| Compound | Symmetry | Functional | Result |
|---|---|---|---|
| Au₅Ga₂Sn₂ | C2/m, #12 | r2SCAN | resistivity–mean free path product along the worst axis 18.0 ×10⁻¹⁶ Ω m² |
| Ta₂MoTe₆ | C2/m, #12 | r2SCAN+rVV10 | resistivity–mean free path product along the worst axis 158 ×10⁻¹⁶ Ω m² |
| YNiGaAl₃ | Cmcm, #63 | r2SCAN | resistivity–mean free path product along the worst axis 34.1 ×10⁻¹⁶ Ω m² |
| Y₂Mg₃Ni₂ | C2/m, #12 | r2SCAN | resistivity–mean free path product along the worst axis 20.8 ×10⁻¹⁶ Ω m² |
| InGa₂Bi₂ | P4/mbm, #127 | r2SCAN+rVV10 | resistivity–mean free path product along the worst axis 18.7 ×10⁻¹⁶ Ω m² |
| Co4Ni15Ir | P4/mmm | r2SCAN | resistivity–mean free path product along the worst axis 10.6 ×10⁻¹⁶ Ω m²; transport spin polarisation 53 % |
| Ca2MgAu4Al3 | P-4m2 | r2SCAN | resistivity–mean free path product along the worst axis 19.3 ×10⁻¹⁶ Ω m² |
| Ca₃Cu₄Ge₄ | Immm, #71 | r2SCAN | resistivity–mean free path product along the worst axis 20.1 ×10⁻¹⁶ Ω m² |